First-principles data

Within HSE06 on r²SCAN geometries, an O atom (bonded to 2 In, 1 Ga and 1 Zn; 3.92 Å from the defect) at interstitial H (charge +1; as a hydroxyl; nearest metals Zn at 2.4 Å, In at 2.5 Å, In at 2.6 Å, In at 2.7 Å and In at 2.7 Å) in amorphous mixed oxide of indium, gallium and zinc in the atomic proportions 4:1:1 (remark: such values missed their lab check; a learned potential made the glass) is found to have a C_Q (e²qQ/h) of ¹⁷O of 1.90 MHz.

An O atom (bonded to H and C, and to Mo of the surface) of intact adsorbed CF3COOH on adsorbate-free Mo(110) (coverage 0.89 × 10¹⁴ cm⁻²) was studied in RPBE ΔSCF on r²SCAN+rVV10 geometries (remark: its lab check passed, but had no case like this), where its binding energy of the O 1s photoemission line (zero at the Fermi level, calibrated using one measured line) equals 533.30 eV.

Within HSE06, lead incorporated on the indium sublattice (PbIn) in c-indium sesquioxide (Wyckoff position 24d, coordinated by 6 O at an average distance of 2.19 Å) (remark: a further charge may be stable; this method missed its lab check) is found to have a highest stable charge state of 1 e and a minimum stable charge state of 0.00 e.

Within PBE0-D3(BJ)/SMD//B3LYP-D4, the aqueous Si(CH2SiH3)(OH)2-NHSiH3 + F⁻ reaction (Si–N cleavage, SiCN cluster model) (3 additional explicit H₂O, etchant at 1 mol L⁻¹, associative reaction path) (remark: this method missed its lab check; the change with temperature is unreliable; ωB97M-V's Si-N barriers are far below those from measured etch rates) is found to have a log10 of the pseudo-first-order Eyring rate constant per bond in s⁻¹ at 80 °C and 1 mol/L etchant of -0.5.

Within r²SCAN+rVV10, the reaction [C2H3O2]* + MoCp2H2 → H* + [C2H3O2]MoH(C5H5)2* (MoCp2H2 = bis(cyclopentadienyl)dihydridomolybdenum) at a full inhibitor layer of acetic acid (bound by AcOH → C2H3O2* + ½ H2; 5.6 per nm²) on bare TiN(100) (1.78 nm² cell) (remark: an unconfirmed saddle) is found to have a reacting Mo-O distance at the transition state of 2.66 Å, a reacting H-Ti distance at the transition state of 2.12 Å, a reacting Mo-H distance at the transition state of 2.47 Å and a reacting O-Ti distance at the transition state of 4.17 Å.

a free-standing (001) film of 6 cation layers cut from polar orthorhombic (Pca21) Hf0.5Zr0.5O2 (polar axis c, Hf and Zr in alternate planes, with 1 × (Cl⁻ added on the positive face and H⁺ added on the negative face) per 26 Å² cell) was studied in one-shot HSE06 on r²SCAN+rVV10 orbitals and geometries (remark: not checked against measurements; sensitive to the arrangement of H; the k-mesh can miss a band edge), where its χ (bulk CBM, P⁺ surface) equals 2.12 eV and its Eea relative to the bulk conduction-band edge (negatively polarised face) equals 1.70 eV.

Within LDA, the anatase polymorph of TiO2 with 2 Ga and 1 Mo incorporated substitutionally at Ti sites for every 16 formula units (most stable of the configurations tested, unstressed P-4m2 structure, axes as in ideal anatase with a ≤ b) (remark: the same calculation in r2SCAN+rVV10 missed its lab check) is found to have a soft-mode frequency ωs in the a direction of 253 cm-1, an ω_soft (E ∥ b) of 253 cm-1, a soft TO mode frequency for E ∥ c of 334 cm-1, a Δε_soft/ε_ion along a of 0.47, a soft-mode dielectric strength normalised to the sum over all polar phonons (E ∥ b) of 0.47 and a Δε_soft/ε_ion along c of 0.45.

the gas-phase reaction BH2(iPr) → BH + C3H8 was studied in r²SCAN-D4//PBE0-D3(BJ) (remark: not checked against measurements; the program warned about an electronic state), where its reaction enthalpy at 298 K equals 369.5 kJ mol⁻¹.

tetragonal ZrO2:La,Ta (P42/nmc, 12.5% La and 12.5% Ta relative to all cations) (σ = 0, single SQS configuration, Zr24La4Ta4O64) was studied in r²SCAN+rVV10 (remark: the tetragonal cell is distorted, and is tetragonal only on average), where its density equals 6.671 g/cc and its effective infrared-active mode frequency equals 226 cm-1.

Within harmonic transition-state theory on RPBE//rev-vdW-DF2, the reaction N(CH3)2* → CH3NCH2* + H* on W(110) is found to have a base-10 logarithm of the forward reaction rate constant in s⁻¹ at 200 °C of 8.1, a base-10 logarithm of the forward reaction rate constant in s⁻¹ at 300 °C of 8.9, a base-10 logarithm of the forward reaction rate constant in s⁻¹ at 400 °C of 9.5 and a base-10 logarithm of the per-site reverse rate constant in s⁻¹ at 300 °C and unit coverages of 0.6.

Within HSE06, a substitutional silver impurity (AgSi) in elemental silicon (ground-state structure at each charge state q) (remark: the spin is unsure; it may have changed its form) is found to have a strain-induced shift in formation energy for the lowest-energy defect orientation, uniaxial stress along [110], +1% strain, q = 0 of -82 meV.

An O atom (neighbours Zn at 1.96 Å (which has 4 O), In at 2.08 Å (4 O), In at 2.13 Å (5 O), In at 2.46 Å (5 O); 2.51 Å from the defect) at an O vacancy (charge +2; the missing O was bonded to 1 In, 1 Ga and 1 Zn; nearest metals Ga at 2.0 Å, Zn at 2.1 Å, In at 2.3 Å, Ga at 2.6 Å and Ga at 3.3 Å) in amorphous InGaZnO4 of low density (5.53 g/cm³) was studied in r²SCAN with half a core hole (remark: such values missed their lab check; a learned potential made the glass; includes a lasting rearrangement of the glass), where its ΔE_onset (O K-edge XAS, relative to the same atom without the defect) equals -0.46 eV and its O K-edge XANES centroid shift (same atom, with defect minus without) equals -0.36 eV.

One CO2 molecule in bond-switch-generated a-SiO2 of normal density (lowest-energy site in one cell, centered 2.98 Å from the nearest atom of the pristine glass, shortest O–O contact 2.85 Å) was studied in PBE0-D3(BJ) on r²SCAN+rVV10 geometries (remark: not checked against measurements; the glass is a bond-switching model), where its gas insertion energy E_ins (w.r.t. the free gas, negative for binding) equals -0.39 eV.

Within r²SCAN-D4/SMD//B3LYP-D4, aq. HO2⁻ oxidation of GeHF2-SiH3 (Ge-Si bond, cluster model for SiGe) (3 more waters included explicitly, 1 mol dm⁻³ etchant, oxidation proceeds stepwise) (remark: this method missed its lab check) is found to have a Gibbs free energy of the reactant complex relative to the separated reactants at 25 °C of 12.5 kJ mol⁻¹, a Gibbs free energy of the first intermediate (adduct) relative to the separated reactants at 25 °C of -32.1 kJ mol⁻¹, a Gibbs energy of the second transition state relative to the separated reactants (Si-O forms, Ge-Si breaks and Ge-O breaks, 25 °C) of 5.8 kJ/mol, a ΔG of IM2 relative to isolated reactants at 25 °C (bond broken, vacated site empty) of -45.6 kJ mol⁻¹, a Gibbs energy of the third transition state relative to the separated reactants (Ge-O forms and O-O breaks, 25 °C) of -29.6 kJ/mol and a ΔG(separated reactants → product complex) at 25 °C of -502.2 kJ mol⁻¹.

5-atom silver cluster on the (111) surface of aluminum (unreacted with the surface) was studied in RPBE (remark: the same calculation in r2SCAN+rVV10 missed its lab check), where its energy of the heaped or upright form less the flat-lying form equals 0.39 eV.

Within r²SCAN+rVV10, Ti(NMe2)4 adsorbed on Si0.5Ge0.5(100)-(2×1), with one Cl on each dimer atom (undissociated, 0.82 molecules/nm²) (remark: the gap nearly closes, so it's sensitive to the cell and method; one random arrangement of the alloy; at best metastable, as a reacted form is lower in r2SCAN+rVV10) is found to have a shortest adsorbate-surface Ti(ads)···Cl(surf) contact (non-bonded) of 3.97 Å and a maximum adsorption-induced Ti–N bond length change of 0.011 Å.